At the r2SCAN+U level, LiGaNpCl6 [P42nm] shows a first-neighbor distance r(Li–Cl) of 2.57 Å, a first-neighbor distance r(Np–Cl) of 2.62 Å and a first-neighbor distance r(Ga–Cl) of 2.89 Å.
At the r2SCAN+rVV10 level, Ba2PaScAs4 [P2/m, no. 10] shows an energy above the hull (EAH) of 40 meV atom⁻¹, a crystal binding energy relative to isolated atoms of 4.87 eV per atom, a density of 6.18 g/cm^3 and a ΔE_f with SOC of -1.406 eV per atom.
According to DFT-r2SCAN, Y2AsSe [R-3m, no. 166] has a formation energy of -2.0 eV per atom.
According to DFT-r2SCAN, BaEuCu2S2F2 [P4mm, no. 99] has an unsigned quadrupole coupling constant (QCC) of Eu of 43.7 MHz, a highest nuclear quadrupole resonance frequency of europium of 13.1 MHz, an EFG V_zz (Cu) of -1.05 ×10²¹ V/m², an EFG asymmetry parameter η at the Cu site of 0.50, an unsigned quadrupole coupling constant (QCC) of Cu of 5.59 MHz and a highest nuclear quadrupole resonance frequency of copper of 2.91 MHz.
At the r2SCAN+rVV10 level, HfSe3 [Cmcm, no. 63] shows an atomic volume of 24 Å³ per atom.
According to DFT-r2SCAN, Nb2B [I4/mcm] has an EFG V_zz (Nb) of 5.50 ×10²¹ V/m², an EFG asymmetry parameter η at the Nb site of 0.22, an unsigned quadrupole coupling constant (QCC) of Nb of 42.6 MHz, a highest nuclear quadrupole resonance frequency of niobium of 7.07 MHz, an EFG V_zz (B) of 1.38 ×10²¹ V/m² and an EFG asymmetry parameter η at the B site of 0.00.
At the r2SCAN+rVV10 shifted to the HSE06 gap level, AgSbSe [Pnma, no. 62] shows a zero-frequency electronic refractive index of 3.48, an electronic part of the relative permittivity (ε_el) of 12.1, a refractive index at 589 nm of 3.42, a Δn (long-wavelength limit) of 0.305, an optical anisotropy Δn (589 nm) of 0.222 and a threshold energy for direct absorption of 1 per micrometer of 0.77 eV.
According to DFT-r2SCAN, Fe7C3 [Pnma] (remark: metallic, and in good metals electrons carry most of the heat) has a Pugh ratio (K/G) of 2.71, a longitudinal elastic wave velocity (v_l) of 6.87 km/s, a shear wave velocity of 3.42 km/s, an average sound speed v_avg of 3.83 km/s, a characteristic Debye temperature Θ of 546 K and an amorphous limit of the lattice thermal conductivity of 1.7 W/mK.
At the DFT-r2SCAN level, Mg3In2 [R-3m] shows an ε_2 at 3 eV excluding the intraband (Drude) term of 5.0 and an ε_2 at 5 eV excluding the intraband (Drude) term of 1.1.
According to r2SCAN+U, hexagonal TlNiF3 has an atomic volume of 14 Å³ per atom.
According to r2SCAN+U, Sr2V3O9 [P21/c] has an effective mass of holes at 6° to the bc-plane normal of 36 m_0.
According to DFT-r2SCAN, YZrNi2 [Amm2, no. 38] has an ε_2 at 3 eV excluding the intraband (Drude) term of 14 and an ε_2 at 5 eV excluding the intraband (Drude) term of 8.2.
According to DFT-r2SCAN, MgHf2Al3 [P63/mmc] has a net magnetization of 0.064 T and a spin polarisation P(E_F) of -20 %.
According to DFT-r2SCAN, Zr5Ni2Al [I4/mmm, no. 139] has a maximum ρλ over the transport axes of 40.0 ×10⁻¹⁶ Ω m².
According to DFT-r2SCAN, TaPd6Cu [P4/mmm, no. 123] has a C11 of 301 GPa, a C12 of 114 GPa, a C13 of 172 GPa, a C33 of 260 GPa, a C44 of 113 GPa and a C66 of 33.6 GPa.
At the DFT-r2SCAN level, Hf5Ru6Sb [Immm, no. 71] shows a first-neighbor distance r(Hf–Ru) of 2.78 Å and a first-neighbor distance r(Ru–Sb) of 2.79 Å.
According to r2SCAN+rVV10 shifted to the HSE06 gap, C7H12O4 [P-1, no. 2] has a threshold energy for direct absorption of 1 per micrometer of 5.70 eV, a theoretical optical absorption onset relative to E_g of 0.12 eV, a threshold energy for direct absorption of 10 per micrometer of 7.35 eV, a direct absorption coefficient at 589 nm of 0.00 per μm and a maximum theoretical PV efficiency for a 0.5-micrometer-thick absorber (direct absorption only) of 0.0 %.
At the DFT-r2SCAN level, Na2SrCeS4 [P2/m] shows an atomic volume of 25 Å³ per atom.
According to r2SCAN+U, SrNiP2O7 [P2_1/c, no. 14] has an EFG V_zz (Sr) of 4.06 ×10²¹ V/m², an EFG asymmetry parameter η at the Sr site of 0.84, an unsigned quadrupole coupling constant (QCC) of Sr of 29.9 MHz, a highest nuclear quadrupole resonance frequency of strontium of 4.69 MHz, an EFG V_zz (Ni) of 7.30 ×10²¹ V/m² and an EFG asymmetry parameter η at the Ni site of 0.53.
According to DFT-r2SCAN, D019 Fe3Ge [P6_3/mmc, no. 194] has an absorption cross section per particle volume (C_abs/V) for a small sphere immersed in water, 400 to 700 nm of 15 μm²/μm³ and an absorption cross section per particle volume (C_abs/V) for a small sphere immersed in water, 700 to 1350 nm of 6.0 μm²/μm³.
According to r2SCAN+rVV10, K3USn2Se6 [C2/m, no. 12] has a hole effective mass along the a axis of 0.62 m_0 and a m_h* along b of 0.66 m_0.
At the DFT-r2SCAN level, AgZnSn [I4/mmm, no. 139] shows a DOS(E_F) of 0.26 per eV per atom.
At the DFT-r2SCAN level, ScZr3Zn6 [P2_1/m, no. 11] shows an atomic volume of 17 Å³ per atom.
According to r2SCAN+rVV10, SnN2Te2 [C2/m, no. 12] has a smallest nitrogen–nitrogen separation d_min of 1.09 Å and a first-neighbor distance r(Sn–Te) of 2.94 Å.